Calculated properties

* Si(110), with one H on each top Si atom, then modified (added HCl: 3.2 per nm²), recoil ejection of Cl from the surface, kick along the outward normal to the Cl atom, which has 1 Cl-Si bond to the surface and is outermost, 1.25 nm² cell at 0 K: HSE06 on r²SCAN geometries (remark: the same calculation in r2SCAN missed its lab check on differences between elements' cohesive energies) ΔE for removal of neutral Cl to infinity (all atoms frozen) 4.49 eV
* (1̄11) surface of monoclinic HfO₂, hydroxylated with 2.3 terminal and 2.3 bridging OH groups per nm², after exchange of OH for Br at 3.1 per nm², recoil ejection of Br from the surface, Br bonded to 2 Hf atoms of the slab and 0.29 Å lower than the highest atom, initial velocity along the outward normal, 1.31 nm² supercell, T = 0 K: PBEsol on r²SCAN geometries (remark: not checked against measurements) ΔE for removal of neutral Br to infinity (all atoms frozen) 5.20 eV
* (111) surface of copper, initially bare, with 13.7 chlorine atoms added per square nanometer, recoil ejection of Cu from the surface, Cu bonded to 4 Cl atoms of the slab and 1.10 Å lower than the highest atom, initial velocity along the outward normal, 0.66 nm² supercell, T = 0 K: PBEsol on r²SCAN geometries (remark: the same calculation in r2SCAN missed its lab check on differences between elements' cohesive energies) ΔE for removal of neutral Cu to infinity (all atoms frozen) 5.26 eV
* (111) surface of aluminum, initially bare, with 14.5 chlorine atoms added per square nanometer, recoil ejection of Al2Cl6 from the surface, center-of-mass impulse on Al₂Cl₆ along the outward normal, with its Al atom 1.21 Å below the highest atom and 1 Al-Cl bond to the substrate, cell area 0.83 nm², T = 0 K: r²SCAN+rVV10 on r²SCAN geometries (remark: the same calculation in r2SCAN missed its lab check on differences between elements' cohesive energies) unrelaxed removal energy of neutral Al₂Cl₆ (all atoms fixed) 3.35 eV
* initially bare MgO(100), then modified (O replaced by 2 F: 2.8 per nm²), recoil ejection of MgF from the surface, kick along the outward normal to the group MgF as a whole with ligands that it shared with its neighbours, which has 3 Mg-F and 1 F-Mg bonds to the surface and whose Mg is outermost, 1.41 nm² cell at 0 K: RPBE on r²SCAN geometries (remark: not checked against measurements) unrelaxed removal energy of neutral MgF (all atoms fixed) 9.32 eV
* bare TiN(111), ending in Ti, recoil ejection of Ti from the surface, kick along the outward normal to the Ti atom, which has 3 Ti-N bonds to the surface and is outermost, 0.93 nm² cell at 0 K: RPBE on r²SCAN geometries (remark: not checked against measurements; the free atom's calculated spin isn't the real one's) ΔE for removal of neutral Ti to infinity (all atoms frozen) 6.44 eV
* α-quartz SiO₂(0001), initially bare and closed by siloxane bridges, with 0.7 HCl per nm² added, recoil ejection of SiCl from the surface, SiCl recoiling as a unit along the outward normal, bound to the surface by 3 Si–O bonds, its Si initially 1.94 Å below the uppermost atom, 1.44 nm² supercell at 0 K: RPBE on r²SCAN geometries (remark: not checked against measurements) unrelaxed removal energy of neutral SiCl (all atoms fixed) 14.26 eV
* fluorinated rutile SnO2(110), with 4.7 terminal F and 4.7 bridging F per nm², recoil ejection of F from the surface, primary knock-on atom F in the topmost position, 1 F–Sn bond to the slab, directed along the normal toward vacuum, 1.29 nm² cell, 0 K: PBEsol on r²SCAN geometries (remark: not checked against measurements; not converged with the k-mesh) ΔE for removal of neutral F to infinity (all atoms frozen) 4.27 eV
* β-Si₃N₄(0001):NH₂,NH (6.0 and 6.0 nm⁻²) with 0.7 nm⁻² HCl then added, recoil ejection of Si(NH3) from the surface, Si(NH₃) recoiling as a unit along the outward normal, bound to the surface by 3 Si–N bonds, its Si initially 2.70 Å below the uppermost atom, 1.50 nm² supercell at 0 K: r²SCAN (remark: not checked against measurements) unrelaxed removal energy of neutral Si(NH₃) (all atoms fixed) 15.79 eV
* (0001) surface of ruthenium, initially bare, with 7.9 chlorine atoms added per square nanometer, recoil ejection of RuCl from the surface, kick along the outward normal to the group fragment of 1 Ru and 1 Cl as a whole with ligands that it shared with its neighbours, which has 9 Ru-Ru, 2 Ru-Cl and 2 Cl-Ru bonds to the surface and whose Ru lies 2.09 Å below the highest atom, 0.76 nm² cell at 0 K: r²SCAN (remark: this method missed its lab check on differences between elements' cohesive energies) frozen-atom removal energy (to take neutral fragment of 1 Ru and 1 Cl far away with every atom frozen) 8.03 eV
* (100) surface of molybdenum, initially bare, with 5.1 nitrogen atoms added per square nanometer, recoil ejection of Mo from the surface, outward normal recoil of Mo (9 Mo-Mo, 2 Mo-N surface bonds, depth 0.44 Å below the top atom), cell area 0.79 nm², 0 K: PBEsol on r²SCAN geometries (remark: the same calculation in r2SCAN missed its lab check on differences between elements' cohesive energies) ΔE for removal of neutral Mo to infinity (all atoms frozen) 9.21 eV
* α-Al₂O₃(0001), initially bare, with O replaced by 2 F at 5.1 per nm², recoil ejection of AlF from the surface, Al at z_top − 1.15 Å (z_top = highest atom), AlF kicked as one unit along the outward normal, bonded to the surface via 2 Al-O and 2 Al-F, A = 1.37 nm², T = 0 K: HSE06 on r²SCAN geometries (remark: not checked against measurements) unrelaxed removal energy of neutral AlF (all atoms fixed) 11.57 eV